Simulation summary

When a 2D slab of SnZrS4 is calculated with DFT-PBEsol, the calculated band gap is 0.21 eV.
We ran PBE+D3(BJ) on WSSe (Pm) (under biaxial strain of -3.6% in the (001) plane, other dimensions fixed) and found that its mean distance to the nearest neighbour is 2.428 Å, its shortest distance from S to its first shell of neighbours is 2.382 Å and its longest distance from S to its first shell of neighbours is 2.394 Å.
When CdMnSe2 (Pm) (+3% biaxial strain in the (100) plane, other dimensions held) is calculated with mBJ, the net moment is 0.00 μB/atom.
When Sc2InAlO6 (R3) (R3 order with 77% unlike pairs) is calculated with MACE-MPA-0+D3(BJ) (machine-learned potential), the volume is 11.2 Å³/atom.
We ran PET-OMat-S (machine-learned potential) on Al5PAs2Sb2 (R3m) and found that its lowest optical phonon at the zone centre (negative if imaginary) is 41.66 cm⁻¹.
We ran revPBE on Ga2AlAs3 (Imm2) (remark: without LO-TO splitting) and found that its top optical phonon is 342 cm-1.
When Sn2PbSi5 (Cm) is calculated with MACE-MPA-0 (machine-learned potential), the bulk modulus is 55 GPa.
We ran DFT-PBEsol on TaNbP2 (Imm2) (+1.6% biaxial strain in the (001) plane) and found that its volume is 15.8 Å³/atom.